DFT results

| crystal | case | theory | remark | result |
|---|---|---|---|---|
| a Si dangling bond (backed by two Si and one O) near the interface of HfO2/SiO2 on Si(001) (model 2) | 0.5 Å into the Si from interface 1, the upper (001) face of Si against SiO2, total charge 0, reaction: Si• + H2 → Si-H + H | HSE06 hybrid DFT | one path at one site in one model; the released atom ends up bonded, not free; this method missed its lab check | initial-state energy relative to the isolated neutral dangling bond and gas-phase H₂ -0.01 eV; energy of the transition state with respect to the neutral dangling bond plus free H₂ 0.86 eV; final-state energy on the reaction path, measured from the unreacted neutral dangling bond and isolated H₂ -1.02 eV; reaction energy ΔEr with non-interacting reactants and non-interacting products 0.89 eV |
| near-interfacial N-centered dangling bond in Al₂O₃-on-Al₀.₂₅Ga₀.₇₅N(0001) (back-bond atoms: 2 Ga, 1 Al) | 1.1 Å into the Al0.25Ga0.75N from interface 2, the N face, (000-1), of Al0.25Ga0.75N against Al2O3, total charge 0, reaction: N• + H2 → N-H + H | r2SCAN meta-GGA | one path at one site in one model; the start was held apart, and is no minimum; not checked against measurements | initial-state energy relative to the isolated neutral dangling bond and gas-phase H₂ 0.79 eV |
| Si DB with N_2O backbonding near the Si₄O₅N₂/Si(001) interface | 1.9 Å into the amorphous Si4O5N2 from interface 1, total charge 0, reaction: Si• + H2 → Si-H + H | HISS | one path at one site in one model; not checked against measurements | initial-state energy relative to the isolated neutral dangling bond and gas-phase H₂ -0.02 eV; energy of the transition state with respect to the neutral dangling bond plus free H₂ 0.60 eV; final-state energy on the reaction path, measured from the unreacted neutral dangling bond and isolated H₂ 0.35 eV; reaction energy ΔEr with non-interacting reactants and non-interacting products 0.35 eV |
| a Si dangling bond (backed by two Si and one O) near the interface of SiO2 on Si(001) (model 3) | 0.7 Å into the Si from interface 2, total charge 0, reaction: Si• + H2 → Si-H + H | HISS | one path at one site in one model; the released atom ends up bonded, not free; the same calculation in HSE06 missed its lab check | initial-state energy relative to the isolated neutral dangling bond and gas-phase H₂ 0.56 eV; energy of the transition state with respect to the neutral dangling bond plus free H₂ 1.18 eV; final-state energy on the reaction path, measured from the unreacted neutral dangling bond and isolated H₂ 0.56 eV; reaction energy ΔEr with non-interacting reactants and non-interacting products 1.13 eV |
| Si₂Ge≡Si• centre near the HfO₂/SiO₂/Si₀.₅Ge₀.₅(001) interface, Si₀.₅Ge₀.₅ pseudomorphically strained to Si | 0.6 Å into the Si0.5Ge0.5 from interface 4, the lower (001) face of Si0.5Ge0.5 against SiO2, total charge 0, reaction: Si• + H2 → Si-H + H | HISS | one path at one site in one model; the released atom ends up bonded, not free; the same calculation in HSE06 missed its lab check | initial-state energy relative to the isolated neutral dangling bond and gas-phase H₂ 0.28 eV; reaction energy ΔEr with non-interacting reactants and non-interacting products 1.14 eV |
| near-interface N dangling bond back-bonded to two Si for Si₃N₄ on polar Al₀.₂₅Ga₀.₇₅N faces | 3.3 Å into the amorphous Si3N4 from interface 2, the N face, (000-1), of Al0.25Ga0.75N against Si3N4, total charge 0, reaction: N• + H2 → N-H + H | LC-ωPBE | one path at one site in one model; the released atom ends up bonded, not free; an end point may not be fully relaxed; the reactants have a lower arrangement; not checked against measurements | initial-state energy relative to the isolated neutral dangling bond and gas-phase H₂ 0.55 eV |
| Si DB with three O nearest neighbours near the interface of SiO₂/4H-SiC, polar faces | 4.6 Å into the amorphous SiO2 from interface 1, the Si face, (0001), of 4H-SiC against SiO2, total charge 0, reaction: Si• + H2 → Si-H + H | RPBE | one path at one site in one model; the same calculation in HSE06 missed its lab check | initial-state energy relative to the isolated neutral dangling bond and gas-phase H₂ 0.15 eV; energy of the transition state with respect to the neutral dangling bond plus free H₂ 0.72 eV; final-state energy on the reaction path, measured from the unreacted neutral dangling bond and isolated H₂ 0.66 eV; reaction energy ΔEr with non-interacting reactants and non-interacting products 0.53 eV |
| Si₂Ge-back-bonded Ge dangling bond near the interface of SiO₂ with strain-free Si₀.₇₅Ge₀.₂₅(001) | 1.4 Å into the Si0.75Ge0.25 from interface 1, total charge 0, reaction: Ge• + H2 → Ge-H + H | HISS | one path at one site in one model; the released atom ends up bonded, not free; an end point may not be fully relaxed; the reactants have a lower arrangement; the same calculation in HSE06 missed its lab check | initial-state energy relative to the isolated neutral dangling bond and gas-phase H₂ 0.25 eV |
| Si₂Ge-back-bonded Ge dangling bond near the interface of SiO₂ with strain-free Si₀.₂₅Ge₀.₇₅(001) | 0.9 Å into the Si0.25Ge0.75 from interface 1, total charge 0, reaction: Ge• + H2 → Ge-H + H | HISS | one path at one site in one model; the released atom ends up bonded, not free; the same calculation in HSE06 missed its lab check | initial-state energy relative to the isolated neutral dangling bond and gas-phase H₂ 0.03 eV; energy of the transition state with respect to the neutral dangling bond plus free H₂ 0.92 eV; reaction energy ΔEr with non-interacting reactants and non-interacting products 1.20 eV |
| a Ge dangling bond (backed by three Ge) near the interface of GeO2 on Ge(001) | 1.5 Å into the Ge from interface 2, total charge 0, reaction: Ge• + H2 → Ge-H + H | RPBE | one path at one site in one model; the released atom ends up bonded, not free; the reactants have a lower arrangement; not checked against measurements | initial-state energy relative to the isolated neutral dangling bond and gas-phase H₂ 0.63 eV |